Simulation summary

Compound  Symmetry  Case  Theory  Remark  Defect formation energy [eV]
Rh3IrGe4  Pm  neutral C interstitial, 32-atom cell, from the pure elements  OFR2  doubtful: it includes the strain energy of another functional's geometry  1.9
CaV4O8  P1  neutral oxygen self-interstitial, 26-atom cell, from the pure elements  mBEEF  doubtful: it includes the strain energy of another functional's geometry  -0.8
Hf3ZrN2  C2/m  neutral hydrogen interstitial, 36-atom cell, from the pure elements  r2SCAN meta-GGA  -  -1.2
Ga7P4Sb3  Cm  neutral antimony vacancy defect (site 2 of 3), 42-atom cell, from the pure elements  DFT-LDA  doubtful: it includes the strain energy of another functional's geometry  2.6
In2Al5P2As5  Cm  neutral phosphorus on the arsenic site (site 3 of 5), 42-atom cell, from the pure elements  r2SCAN meta-GGA  -  -0.1
In3Al2As5  C2/m  neutral indium vacancy defect (site 2 of 2), 30-atom cell, from the pure elements  DFT-LDA  doubtful: it includes the strain energy of another functional's geometry  1.6
Ca2MgNi4Sb3  P-4m2  neutral magnesium self-interstitial, 30-atom cell, from the pure elements  HSE06 hybrid DFT  doubtful: it includes the strain energy of another functional's geometry  1.7
MgCdZnSe3  Cm  neutral Se vacancy (next to 1 Cd, 1 Mg and 2 Zn), 36-atom cell, from the pure elements  MACE-MPA-0 (machine-learned potential)  -  3.3
Zn2Cr3GaSe8  R-3m  neutral selenium vacancy defect (next to 2 Cr, 1 Ga and 1 Zn), 28-atom cell, from the pure elements  r2SCAN+rVV10  not the ground state; doubtful: it includes the strain energy of another functional's geometry  3.2
HfAg3  P4/nmm  neutral Hf vacancy, 32-atom cell, Hf-rich  DFT (PBEsol)  -  3.1
ScIn3Al4N8  C2  neutral Sc-on-In antisite (site 2 of 2), 32-atom cell, from the pure elements  DFT (PBEsol)  -  -3.3
Nb4GeSe8  P-1  neutral niobium vacancy defect (site 1 of 2), 26-atom cell, from the pure elements  r2SCAN+rVV10  -  3.4
Y4Rh3Pt  P4/mmm  neutral rhodium vacancy defect (site 3 of 3), 32-atom cell, from the pure elements  HSE06 hybrid DFT  doubtful: it includes the strain energy of another functional's geometry  1.8
Hf4Ru7Ge6  Im-3m  neutral ruthenium vacancy defect (12-fold site), 34-atom cell, from the pure elements  HSE06 hybrid DFT  doubtful: it includes the strain energy of another functional's geometry  2.6
Y5S6  C2/m  neutral hydrogen interstitial, 33-atom cell, S-rich  HSE06 hybrid DFT  doubtful: it includes the strain energy of another functional's geometry  0.2
AuCuIn2Sn4  P3m1  neutral In-on-Sn antisite (next to 3 Cu), 32-atom cell, from the pure elements  DFT-LDA  doubtful: it includes the strain energy of another functional's geometry  0.0